| crystal | system | functional | remark | lowest principal value of the force dipole tensor at defect charge q = +1, Fermi level at the top of the valence band (positive when it dilates the crystal) [eV] | P2 (principal elastic dipole components ordered P1 ≤ P2 ≤ P3, positive = expansive), q = +1, EF = E_VBM [eV] | maximum eigenvalue of the elastic dipole tensor Pij for q = +1 and EF = E_VBM (positive = expansive) [eV] |
|---|---|---|---|---|---|---|
| zinc monoxide | silver–hydrogen complex (Ag_Zn–H_i), in its lowest form at each charge | DD-r2SCAN | not checked against measurements | 6.9 | 13.9 | 16.6 |